1. monoclinic NaZnO in C2/m, no. 12: r2SCAN r2SCAN Eg w/o SOC 1.13 eV
2. trigonal WMo2Te2Se2S2 in P3m1, no. 156: r2SCAN r2SCAN Eg w/o SOC 0.00 eV